Within TASK, H_i close to the Si(110)–SiO2 boundary (bonded to 2 Si (charge +1) or 1 Si (charge -1), 3.4 Å into Si from interface 2) (remark: one site in one model; shallow levels aren't counted; its depth differs with its charge) is found to have a stable charge with the Fermi level at the VBM of Si of 1 e and a stable charge with the Fermi level at the CBM of Si of -1 e.